Simulation summary

| Compound | Case | Method | Remark | Result |
|---|---|---|---|---|
| substitutional Sn on one Si site 5.1 Å below the Si-terminated PtSi(011) surface | c > a > b cell setting | RPBE on rescaled rev-vdW-DF2 geometries | the same calculation in rev-vdW-DF2 missed its lab check on pure metals | substitution energy referenced to solid α-Sn and solid Si 0.99 eV |
| single gas-phase pair of neutral Na and Cr atoms | lowest electronic state found, head-on collision, vs. center-of-mass energy | scalar-relativistic MP2 | not checked against measurements | distance of closest approach r_0 at E = 3 eV 1.751 Å; distance of closest approach r_0 at E = 10 eV 1.423 Å; distance of closest approach r_0 at E = 30 eV 1.154 Å; distance of closest approach r_0 at E = 100 eV 0.866 Å; distance of closest approach r_0 at E = 300 eV 0.608 Å; distance of closest approach r_0 at E = 1000 eV 0.4121 Å |
| amorphous indium gallium zinc oxide with an atomic ratio of In:Ga:Zn = 4:2:3 | O atom (bonded to 2 In and 1 Zn; 3.81 Å from the defect) at interstitial H (charge -1; as a hydroxyl; nearest metals Zn at 2.3 Å, Ga at 2.5 Å, Zn at 2.6 Å, In at 2.8 Å and Zn at 2.9 Å) | r2SCAN meta-GGA | such values missed their lab check; a learned potential made the glass; it may ionize in a larger cell; metals trap two of the electrons, and in HSE06 such forms are almost never as stable as charge +1; includes a lasting rearrangement of the glass | ¹⁷O quadrupolar coupling constant C_Q 3.98 MHz; η (EFG) 0.60 |
| CH3CCH* -> CH3CC* + H* on IrSi(011) with Si termination, in the b < a < c setting | - | rev-vdW-DF2 | not checked against measurements | reaction energy at infinite separation of the adsorbed species 0.47 eV |
| β-Si3N4(0001), surface coverage 6.0 NH2 nm⁻² and 6.0 NH nm⁻² | reaction Hf-N-H* + Si2Cl6 → Hf-N-Si(SiCl3)Cl2* + HCl (next cycle's ligand exchange; following N-H* + HfCl4 → N-HfCl3* + HCl and then N-HfCl3* + NH3 → N-HfCl2(NH2)* + HCl and then N-HfCl2(NH2)* + NH3 → N-HfCl(NH2)2* + HCl and then N-HfCl(NH2)2* + NH3 → N-Hf(NH2)3* + HCl; the grafted Hf is bonded to one N and two NH2 of the surface; SiCl3 = trichlorosilyl), lateral cell area of 1.50 nm² | r²SCAN+rVV10 | not checked against measurements | pre-reaction adsorption energy, negative when bound -1.80 eV; reaction energy from separated reactants to separated products -0.58 eV; reaction energy at the most stable site found, from separated reactants to separated products -1.23 eV |
| Ru(0001)-(2×2) with 0.25 ML of O in hcp sites | O atom (in O2Ru; bonded to Ru) of reacted RuO4 (split into O2Ru (on Ru) and 2 × O (on Ru)), surface coverage 0.99 nm⁻² | r²SCAN+rVV10 | other products may be lower | bonded O–Ru distance 1.66 Å; height h above the top non-H atom of the adsorbate-free slab 2.2 Å |
| gas-phase reaction Co(CO)2(NO)(PH3) → Co(CO)2(NO) + PH3 | - | a collision-limit estimate on ωB97M-V//PBE0-D3(BJ) | not checked against measurements; the functionals disagree widely; spin-contaminated | upper limit of log10 k∞ (k∞ in s⁻¹) at 200 °C 6.6; upper limit of log10 k∞ (k∞ in s⁻¹) at 300 °C 8.6; upper limit of log10 k∞ (k∞ in s⁻¹) at 400 °C 10.0 |
| gas-phase reaction RuO4 + SiH(OSiH3)3 → RuH(O)3(OSi(OSiH3)3) | second reactant: a molecular model of a hydride; surface modeled: silica | ωB97X-D3(BJ) | a species has a lower, rearranged form | reaction entropy ΔS_r (298 K, 1 bar) -151.0 J/(mol K); ΣZPE(products) − ΣZPE(reactants) 3.1 kJ mol⁻¹ |
| Ge | (S_Ge + O_i) complex, at the measured lattice, charge 0, C1 symmetry, atom: the defect's O, with 2 Ge as neighbours | r2SCAN meta-GGA | - | highest single-atom vibrational wavenumber with all other atoms frozen 789 1/cm; Einstein-oscillator wavenumber ν̃_E for one atom vibrating along its second-stiffest axis in an otherwise rigid lattice 375 1/cm; Einstein-oscillator wavenumber ν̃_E for one atom vibrating along its axis of smallest force constant in an otherwise rigid lattice 126 1/cm |
| amorphous Al2O3 with 7.2 F per nm² | surface Al atom (bonded to 4 O and F, and to F of the adsorbate; 1.8 Å below the adsorbate-free surface's top heavy atom) beside intact adsorbed NF3, coverage 0.90 per nm² | r²SCAN+rVV10 | one small patch, and a learned potential made the glass; the surface is metastable, as it has a lower form; partly dissociated, with a bond stretched by over 18%; at best metastable, as a reacted form is lower | shortest Al–O bond length 1.83 Å; Al-O bond length (max) 2.05 Å; bonded Al–F distance 1.83 Å; surface–adsorbate Al–F bond length 1.93 Å |
| reaction Rh(C2H4)2(Cp)* → Rh(cyclo[CCHCHCHCH])(C2H4)2* + H* on Rh(111) precovered with 1.9 (Cp) per nm² | lateral cell area: 1.57 nm² | rev-vdW-DF2 | - | d(C–H) at the transition state for the bond being cleaved 1.51 Å; ν_imag of the transition state (magnitude, slab frozen) 733 1/cm; net adsorbate charge at the transition state from Bader analysis -0.12 e; E_ZPE(TS) − E_ZPE(IS) -0.10 eV |
| gas-phase dissociative electron attachment e⁻ + nOctSH → CH3CH2CH2CH2CH2CH2CH2CH2S + H⁻ | parent molecule: 1-octanethiol | B2GP-PLYP-D3(BJ)//ωB97X-D3(BJ) | not checked against measurements | 0 K thermochemical threshold energy 3.05 eV |